Simulation summary

| compound | space group | theory | remark | energy of mixing ΔE_mix (reference states: KInCl3 and CsInCl3, both in space group R3) [meV atom⁻¹] |
|---|---|---|---|---|
| CsKIn2Cl6 | R3 | DFT-PBEsol | doubtful: the cell and its end members may not have kept one structure | 4.424 |